Computed values

When Pt2Cu (P-1) is calculated with r²SCAN, the electronic density of states near the Fermi level (within about 0.4 eV) is 0.818 states/eV per atom.

We ran r²SCAN+D3(BJ) on a P substitutional on Se (P_Se) (site 5 of 6) in ordered SnS0.5Se1.5 (P1) (1 of 12 replaced) and found that its a is 3.810 Å, its cell parameter along the b axis is 6.591 Å, its c-axis lattice parameter is 12.38 Å, its mean dopant-site bond length (CN = 3) is 2.593 Å and its relative change in volume per atom is -3.135 %.